Calculated properties

formula & system & functional & result \\
\hline
the intermediate in the aqueous cleavage of the Si-N bond of Si(NHSiH3)3-NH2 (a cluster model of silicon nitride) by HCl & 3 further explicit waters, etchant at 1 mol/L, its parts already together, associative path; at this point: adduct & ωB97M-V/SMD//B3LYP-D4 & Si-N Wiberg bond order (bond to the leaving group) 0.48; intrinsic atomic orbital charge on the central Si 1.62 e; intrinsic atomic orbital charge on the leaving N -0.77 e; Si-Cl Wiberg bond order (new bond) 0.42 \\
first transition state in the aqueous cleavage of the Si-N bond of Si(NHSiH3)3-NH2 (a cluster model of silicon nitride) by NH2OH (by its O) & 3 further explicit waters, etchant at 1 mol/L, associative path; at this point: Si-O forms & ωB97M-V/SMD//B3LYP-D4 & Si-N Wiberg bond order (bond to the leaving group) 0.57; intrinsic atomic orbital charge on the central Si 1.74 e; intrinsic atomic orbital charge on the leaving N -0.80 e; Si-O Wiberg bond order (forming bond) 0.13 \\
eighth intermediate in the aqueous cleavage of the Si-N bond of Si(NH2)3-NHSi(CH3)3 (a cluster model of SiCN) by H3PO4 & 3 further explicit waters, etchant at 1 mol/L, associative path; at this point: adduct & ωB97M-V/SMD//B3LYP-D4 & Si-N Wiberg bond order (bond to the leaving group) 0.45; intrinsic atomic orbital charge on the central Si 1.72 e; intrinsic atomic orbital charge on the leaving N -0.91 e \\
third intermediate in the aqueous cleavage of the Si-N bond of Si(NH2)3-N(SiH3)2 (a cluster model of silicon nitride) by HF with HCl & 3 further explicit waters, etchant at 1 mol/L, its parts already together, associative path; at this point: adduct & ωB97M-V/SMD//B3LYP-D4 & Si-N Wiberg bond order (bond to the leaving group) 0.73; intrinsic atomic orbital charge on the central Si 1.76 e; intrinsic atomic orbital charge on the leaving N -1.34 e; Si-O Wiberg bond order (new bond) 0.82 \\
second transition state in the aqueous cleavage of the Si-N bond of Si(NHSiH3)2(OH)-NHSiH3 (a cluster model of silicon nitride) by acid hydrolysis with H3O⁺ & 3 further explicit waters, etchant at 1 mol/L, associative path; at this point: Si-N breaks & ωB97M-V/SMD//B3LYP-D4 & Si-N Wiberg bond order (bond to the leaving group) 0.16; intrinsic atomic orbital charge on the central Si 1.82 e; intrinsic atomic orbital charge on the leaving N -0.98 e \\
third transition state for HF-assisted hydrolysis of the Si–N bond in the silicon nitride cluster model Si(NH$_2$)$_2$F-NHSiH$_3$ in aqueous solution & 3 further explicit waters, etchant at 1 mol/L, associative path; at this point: 2 H transfers & ωB97M-V/SMD//B3LYP-D4 & Si-N Wiberg bond order (bond to the leaving group) 0.80; intrinsic atomic orbital charge on the central Si 1.82 e; intrinsic atomic orbital charge on the leaving N -1.18 e \\
fifth transition state in the aqueous cleavage of the Si-N bond of Si(NH2)(OH)2-NHSiH3 (a cluster model of silicon nitride) by OH⁻ & 3 further explicit waters, etchant at 1 mol/L, associative path; at this point: Si-N breaks and H transfer & ωB97M-V/SMD//B3LYP-D4 & Si-N Wiberg bond order (bond to the leaving group) 0.24; intrinsic atomic orbital charge on the central Si 1.81 e; intrinsic atomic orbital charge on the leaving N -0.98 e \\
the second transition state in the aqueous cleavage of the Si-N bond of Si(OH)3-NHSiH3 (a cluster model of silicon nitride) by water (helped by H2PO4⁻) & 3 further explicit waters, etchant at 1 mol/L, associative path; at this point: H transfer & ωB97M-V/SMD//B3LYP-D4 & Si-N Wiberg bond order (bond to the leaving group) 0.40; intrinsic atomic orbital charge on the central Si 1.85 e; intrinsic atomic orbital charge on the leaving N -0.94 e \\
2nd TS of Si-N scission in SiBN wet etching (etchant H$_3$PO$_4$, water solvent, cluster model Si(NH$_2$)$_3$-NHBH$_2$) & 3 further explicit waters, etchant at 1 mol/L, associative path; at this point: H transfer & ωB97M-V/SMD//B3LYP-D4 & Si-N Wiberg bond order (bond to the leaving group) 0.48; intrinsic atomic orbital charge on the central Si 1.76 e; intrinsic atomic orbital charge on the leaving N -0.89 e \\
second intermediate in the aqueous cleavage of the Si-N bond of Si(OH)3-N(SiH3)2 (a cluster model of silicon nitride) by HO2⁻ (keeping its O-O bond) & 3 further explicit waters, etchant at 1 mol/L, associative path; at this point: adduct & ωB97M-V/SMD//B3LYP-D4 & Si-N Wiberg bond order (bond to the leaving group) 0.39; intrinsic atomic orbital charge on the central Si 1.83 e; intrinsic atomic orbital charge on the leaving N -1.14 e \\
the first intermediate in the aqueous cleavage of the Si-N bond of Si(NH2)3-NHSi(NH2)3 (a cluster model of silicon nitride) by H3PO4 & 3 further explicit waters, etchant at 1 mol/L, associative path; at this point: adduct & ωB97M-V/SMD//B3LYP-D4 & Si-N Wiberg bond order (bond to the leaving group) 0.73; intrinsic atomic orbital charge on the central Si 1.72 e; intrinsic atomic orbital charge on the leaving N -1.18 e; Si-O Wiberg bond order (new bond) 0.52 \\
first intermediate on the Si–N cleavage pathway for HF$_2$⁻ attack on the SiN_x model cluster Si(NHSiH$_3$)F$_2$-NHSiH$_3$ in water & 3 further explicit waters, etchant at 1 mol/L, associative path; at this point: adduct & ωB97M-V/SMD//B3LYP-D4 & Si-N Wiberg bond order (bond to the leaving group) 0.71; intrinsic atomic orbital charge on the central Si 1.89 e; intrinsic atomic orbital charge on the leaving N -1.17 e \\
second intermediate in the aqueous cleavage of the Si-N bond of Si(CH3)(NH2)2-NHSiH3 (a cluster model of SiCN) by F⁻ & 3 further explicit waters, etchant at 1 mol/L, associative path; at this point: adduct & ωB97M-V/SMD//B3LYP-D4 & Si-N Wiberg bond order (bond to the leaving group) 0.34; intrinsic atomic orbital charge on the central Si 1.71 e; intrinsic atomic orbital charge on the leaving N -0.97 e; Si-F Wiberg bond order (new bond) 0.48 \\
fourth transition state in the aqueous cleavage of the Si-N bond of Si(CH3)(NH2)2-NHSiH3 (a cluster model of SiCN) by HF & 3 further explicit waters, etchant at 1 mol/L, associative path; at this point: Si-F forms & ωB97M-V/SMD//B3LYP-D4 & Si-N Wiberg bond order (bond to the leaving group) 0.71; intrinsic atomic orbital charge on the central Si 1.67 e; intrinsic atomic orbital charge on the leaving N -1.19 e; Si-F Wiberg bond order (forming bond) 0.16 \\
the second transition state in the aqueous cleavage of the Si-N bond of SiF3-N(SiH3)2 (a cluster model of silicon nitride) by HF2⁻ with NH4⁺ & 3 further explicit waters, etchant at 1 mol/L, its parts already together, associative path; at this point: Si-F forms and H transfer & ωB97M-V/SMD//B3LYP-D4 & Si-N Wiberg bond order (bond to the leaving group) 0.66; intrinsic atomic orbital charge on the central Si 1.96 e; intrinsic atomic orbital charge on the leaving N -1.34 e; Si-F Wiberg bond order (forming bond) 0.15 \\
third transition state in the aqueous cleavage of the Si-N bond of Si(OSiH3)3-NHSiH3 (a cluster model of silicon oxynitride) by HF & 3 further explicit waters, etchant at 1 mol/L, associative path; at this point: Si-N breaks & ωB97M-V/SMD//B3LYP-D4 & Si-N Wiberg bond order (bond to the leaving group) 0.19; intrinsic atomic orbital charge on the central Si 1.94 e; intrinsic atomic orbital charge on the leaving N -0.99 e \\
second transition state in the aqueous cleavage of the Si-N bond of Si(NH2)2F-NHSiH3 (a cluster model of silicon nitride) by HF with H3O⁺ & 3 further explicit waters, etchant at 1 mol/L, its parts already together, associative path; at this point: Si-O forms & ωB97M-V/SMD//B3LYP-D4 & Si-N Wiberg bond order (bond to the leaving group) 0.79; intrinsic atomic orbital charge on the central Si 1.90 e; intrinsic atomic orbital charge on the leaving N -1.20 e; Si-O Wiberg bond order (forming bond) 0.07 \\
third intermediate in the aqueous cleavage of the Si-N bond of Si(NH2)2F-NHSiH3 (a cluster model of silicon nitride) by water (helped by NH3) & 3 further explicit waters, etchant at 1 mol/L, associative path; at this point: adduct & ωB97M-V/SMD//B3LYP-D4 & Si-N Wiberg bond order (bond to the leaving group) 0.74; intrinsic atomic orbital charge on the central Si 1.77 e; intrinsic atomic orbital charge on the leaving N -1.18 e; Si-O Wiberg bond order (new bond) 0.82 \\
third transition state in the aqueous cleavage of the Si-N bond of Si(NH2)3-NHSiH3 (a cluster model of silicon nitride) by water (helped by H2PO4⁻) & 3 further explicit waters, etchant at 1 mol/L, associative path; at this point: H transfer & ωB97M-V/SMD//B3LYP-D4 & Si-N Wiberg bond order (bond to the leaving group) 0.54; intrinsic atomic orbital charge on the central Si 1.72 e; intrinsic atomic orbital charge on the leaving N -1.09 e \\
first activated complex in the rupture of the Si–N bond of Si(NH$_2$)$_2$(OH)–NHSiH$_3$ (a cluster mimicking silicon nitride) by H$_2$F$_3$⁻ in aqueous medium & 3 further explicit waters, etchant at 1 mol/L, associative path; at this point: Si-F forms & ωB97M-V/SMD//B3LYP-D4 & Si-N Wiberg bond order (bond to the leaving group) 0.82; intrinsic atomic orbital charge on the central Si 1.81 e; intrinsic atomic orbital charge on the leaving N -1.18 e; Si-F Wiberg bond order (forming bond) 0.13 \\
second intermediate for Si-N bond breaking in silicon nitride wet etching (cluster model Si(NH$_2$)F$_2$-NHSiH$_3$, aqueous, H2O attack assisted by H$_3$PO$_4$) & 3 further explicit waters, etchant at 1 mol/L, associative path; at this point: adduct & ωB97M-V/SMD//B3LYP-D4 & Si-N Wiberg bond order (bond to the leaving group) 0.64; intrinsic atomic orbital charge on the central Si 1.86 e; intrinsic atomic orbital charge on the leaving N -1.16 e \\
third transition state in the aqueous cleavage of the Si-N bond of Si(NH2)3-NHCH3 (a cluster model of SiCN) by water (helped by H3PO4) & 3 further explicit waters, etchant at 1 mol/L, associative path; at this point: Si-N breaks & ωB97M-V/SMD//B3LYP-D4 & Si-N Wiberg bond order (bond to the leaving group) 0.09; intrinsic atomic orbital charge on the central Si 1.81 e; intrinsic atomic orbital charge on the leaving N -0.70 e \\
the first intermediate in the aqueous cleavage of the Si-N bond of Si(OH)3-NHSiF3 (a cluster model of silicon nitride) by HF2⁻ & 3 further explicit waters, etchant at 1 mol/L, associative path; at this point: adduct & ωB97M-V/SMD//B3LYP-D4 & Si-N Wiberg bond order (bond to the leaving group) 0.68; intrinsic atomic orbital charge on the central Si 1.89 e; intrinsic atomic orbital charge on the leaving N -1.22 e; Si-F Wiberg bond order (new bond) 0.46 \\
the fourth intermediate in the aqueous cleavage of the Si-N bond of Si(NH2)3-NH2 (a cluster model of silicon nitride) by H3PO4 with H3O⁺ & 3 further explicit waters, etchant at 1 mol/L, its parts already together, associative path; at this point: adduct & ωB97M-V/SMD//B3LYP-D4 & Si-N Wiberg bond order (bond to the leaving group) 0.48; intrinsic atomic orbital charge on the central Si 1.73 e; intrinsic atomic orbital charge on the leaving N -0.76 e \\
second transition state in the aqueous cleavage of the Si-N bond of Si(OH)3-NH2 (a cluster model of silicon nitride) by water (helped by acetic acid) & 3 further explicit waters, etchant at 1 mol/L, associative path; at this point: Si-N breaks & ωB97M-V/SMD//B3LYP-D4 & Si-N Wiberg bond order (bond to the leaving group) 0.18; intrinsic atomic orbital charge on the central Si 1.90 e; intrinsic atomic orbital charge on the leaving N -0.81 e \\
third transition state in the aqueous cleavage of the Si-N bond of Si(OH)3-NH2 (a cluster model of silicon nitride) by acid hydrolysis with H3O⁺ & 6 further explicit waters, etchant at 1 mol/L, associative path; at this point: Si-N breaks & ωB97M-V/SMD//B3LYP-D4 & Si-N Wiberg bond order (bond to the leaving group) 0.16; intrinsic atomic orbital charge on the central Si 1.91 e; intrinsic atomic orbital charge on the leaving N -0.82 e \\
the first intermediate in the aqueous cleavage of the Si-N bond of Si(NHSiH3)2(OH)-NHSiH3 (a cluster model of silicon nitride) by H3PO4 & 3 further explicit waters, etchant at 1 mol/L, associative path; at this point: adduct & ωB97M-V/SMD//B3LYP-D4 & Si-N Wiberg bond order (bond to the leaving group) 0.71; intrinsic atomic orbital charge on the central Si 1.75 e; intrinsic atomic orbital charge on the leaving N -1.16 e \\
second intermediate in the aqueous cleavage of the Si-N bond of Si(NHSiH3)2(OH)-NHSiH3 (a cluster model of silicon nitride) by F⁻ & 3 further explicit waters, etchant at 1 mol/L, associative path; at this point: adduct & ωB97M-V/SMD//B3LYP-D4 & Si-N Wiberg bond order (bond to the leaving group) 0.44; intrinsic atomic orbital charge on the central Si 1.78 e; intrinsic atomic orbital charge on the leaving N -0.96 e; Si-F Wiberg bond order (new bond) 0.45 \\
second intermediate in the aqueous cleavage of the Si-N bond of Si(NHSiH3)2F-NHSiH3 (a cluster model of silicon nitride) by HF with H3O⁺ & 3 further explicit waters, etchant at 1 mol/L, its parts already together, associative path; at this point: adduct & ωB97M-V/SMD//B3LYP-D4 & Si-N Wiberg bond order (bond to the leaving group) 0.80; intrinsic atomic orbital charge on the central Si 1.83 e; intrinsic atomic orbital charge on the leaving N -1.17 e \\
first activated complex in the rupture of the Si–N linkage of Si(OH)$_3$-N(SiH$_3$)$_2$ (cluster representing silicon nitride) by H2O with the participation of NH$_3$ in the aqueous phase & 3 further explicit waters, etchant at 1 mol/L, associative path; at this point: Si-O forms and H transfer & ωB97M-V/SMD//B3LYP-D4 & Si-N Wiberg bond order (bond to the leaving group) 0.67; intrinsic atomic orbital charge on the central Si 1.82 e; intrinsic atomic orbital charge on the leaving N -1.34 e; Si-O Wiberg bond order (forming bond) 0.37 \\
second transition state in the aqueous cleavage of the Si-N bond of Si(OH)2-NH in the ring Si(OH)2NH(SiH2NH)3 (a cluster model of silicon nitride) by OH⁻ & 3 further explicit waters, etchant at 1 mol/L, associative path; at this point: H transfer & ωB97M-V/SMD//B3LYP-D4 & Si-N Wiberg bond order (bond to the leaving group) 0.55; intrinsic atomic orbital charge on the central Si 1.79 e; intrinsic atomic orbital charge on the leaving N -1.04 e \\
first intermediate in the aqueous cleavage of the Si-N bond of Si(NH2)2(OH)-NHSiH3 (a cluster model of silicon nitride) by F⁻ with NH4⁺ & 3 further explicit waters, etchant at 1 mol/L, its parts already together, associative path; at this point: adduct & ωB97M-V/SMD//B3LYP-D4 & Si-N Wiberg bond order (bond to the leaving group) 0.74; intrinsic atomic orbital charge on the central Si 1.78 e; intrinsic atomic orbital charge on the leaving N -1.18 e; Si-F Wiberg bond order (new bond) 0.39 \\